Ni(Cr) in tetragonal Al₆CrHf (P4/mmm) (1 in 4) was studied in r2SCAN meta-GGA, where its mean density of states in a window of roughly ±0.4 eV centred on E_F equals 0.300 states/eV per atom, its spin polarisation of the electronic states near the Fermi level equals -22.01 %, its total magnetic moment per cell equals 6.464 μB and its largest atomic spin magnetic moment equals 2.869 μB.

Within r²SCAN+rVV10, Co(Au)[0] in tetragonal AuCo₂V₂ (P4/mbm) (30-atom cell) (remark: doubtful: the cells may be in different spin or electronic states, so their differences needn't come from the stated change) is found to have a mean density of states in a window of roughly ±0.4 eV centred on E_F of 0.810 states/eV per atom, a spin polarisation of the electronic states near the Fermi level of -0.13 %, a total magnetic moment per cell of 0.911 μB and a largest atomic spin magnetic moment of 1.766 μB.

A neutral Ta vacancy in NaBa3Ta2O9 (P-3m1) (45-atom cell) was studied in optB86b-vdW, where its mean density of states in a window of roughly ±0.4 eV centred on E_F equals 0.699 states/eV per atom.

Zr2TiMoC4 (P-1) was studied in HSE06 hybrid DFT, where its mean density of states in a window of roughly ±0.4 eV centred on E_F equals 0.263 states/eV per atom.

Within r²SCAN+SOC, orthorhombic VGdO₃ (remark: not the ground state) is found to have a mean density of states in a window of roughly ±0.4 eV centred on E_F of 0.381 states/eV per atom, a largest atomic spin magnetic moment of 6.750 μB and a highest atom-resolved orbital moment m_L in absolute value of 0.036 μB.

Within r2SCAN meta-GGA, Pb(Bi) in triclinic MnBi₂Pd₃O₈ (P-1) (1 in 4) is found to have a mean density of states in a window of roughly ±0.4 eV centred on E_F of 0.099 states/eV per atom, a spin polarisation of the electronic states near the Fermi level of 6.75 %, a total magnetic moment per cell of 5.855 μB and a largest atomic spin magnetic moment of 2.649 μB.

Within r²SCAN+D3(BJ)+SOC, a neutral C vacancy (next to 5 Ta and 1 Zr) in ZrTa3C4 (I4/mmm) (40-atom cell) is found to have a mean density of states in a window of roughly ±0.4 eV centred on E_F of 0.290 states/eV per atom.

Within r²SCAN+SOC, a neutral Zr vacancy (site 2 of 2) in Hf4Zr3C7 (R-3m) (42-atom cell) is found to have a mean density of states in a window of roughly ±0.4 eV centred on E_F of 0.257 states/eV per atom.